1. LaRhPtGa2 (No. 129): r2SCAN ε″ (interband, 3 eV) 10, ε″ (interband, 5 eV) 6.7